Calculated properties

r²SCAN on HSE06 geometries run on 3C-SiC (space group F-43m), Au on Si's site, 3C polytype, charge -2, spin 1/2, about Cs symmetry, nucleus: Si with 4 C at 1.81 to 1.90 Å, 4.99 Å from the atom with the most spin (remark: the isotropic part lacks core polarization) finished: ²⁹Si isotropic hf coupling (Axx + Ayy + Azz)/3 = -10.8 MHz, b(²⁹Si) (A∥ = a + 2b) = -0.87 MHz